Computed values

| Crystal | Space group | System | Method | on-site force constant along the stiffest axis (all other atoms fixed) [eV/Å²] | Middle eigenvalue of the on-site force-constant matrix with all other atoms held fixed [eV/Å²] | Self-force constant along the softest principal axis with the rest of the lattice frozen [eV/Å²] |
|---|---|---|---|---|---|---|
| α-quartz SiO2 | - | defect pair of Mg incorporated on the Si sublattice and N incorporated on the O sublattice, charge +1, C1 symmetry, atom: the defect's N, with 1 O and 1 Si as neighbours | DFT (r2SCAN) | 63.2 | 6.93 | 2.00 |
| corundum (Al2O3) | - | defect pair of C incorporated on the Al sublattice and Y incorporated on the Al sublattice, charge +1, C1 symmetry, atom: the defect's C, with 3 O as neighbours | DFT (r2SCAN) | 69.5 | 67.8 | 22.6 |
| diamond cubic Si | Fd-3m | defect pair of a substitutional As impurity and a substitutional N impurity, charge 0, C3v symmetry, atom: the defect's N, with 3 Si as neighbours | DFT (r2SCAN) | 20.0 | 19.5 | 5.95 |
| β-Si3N4 | - | defect pair of C incorporated on the N sublattice and P incorporated on the Si sublattice, charge +1, Cs symmetry, atom: the defect's P, with 3 N and 1 C as neighbours | DFT (r2SCAN) | 44.7 | 42.8 | 39.5 |
| 4H-SiC | P63mc | N on C's site next to a vacancy of C, 4H polytype, charge -1, Cs symmetry, atom: the defect's N, with 3 Si as neighbours | DFT (r2SCAN) | 26.6 | 26.0 | 10.6 |